First-principles data

| Formula | Case | Theory | Remark | Result |
|---|---|---|---|---|
| amorphous HfO2 surface with an OH density of 6.7 nm⁻² | octylphosphonic acid adsorbed, A = 2.39 nm² per cell | transition-state theory on HSE06-D3(BJ)//r2SCAN+rVV10 | not checked against measurements; one patch of a glass that a learned potential made | Arrhenius parameter Ea of molecular desorption at 250 °C 2.49 eV; log10(k_des/s⁻¹) for molecular desorption at 150 °C -7.5; log10(k_des/s⁻¹) for molecular desorption at 250 °C -1.8; log10(k_des/s⁻¹) for molecular desorption at 350 °C 2.1; log10(k_des/s⁻¹) for molecular desorption at 450 °C 4.8 |
| Si(100)-(2×1), with one H on each dimer atom, carrying the product of Mo(PhEt)2 → Mo(PhEt)* + PhEt (with further changes of bonds) | reaction MoH2(PhEt)* + H2 → MoH3(PhEt·H)*, 1.18 nm² surface unit cell, gas-phase pressure of 10 Pa | transition-state theory on HSE06-D3(BJ)//r2SCAN+rVV10 | not checked against measurements; a lower path may exist; the precursor's own reaction is doubtful | Arrhenius activation energy of the surface reaction starting from the adsorbed state at 250 °C 1.48 eV; decadic logarithm of the rate coefficient in s⁻¹ for reaction out of the adsorbed state at 250 °C -3.7; log kb (base 10, backward reaction, s⁻¹) at 250 °C 3.2; log10 of the site-normalised forward rate (s⁻¹) at 250 °C, reverse step neglected -11.7 |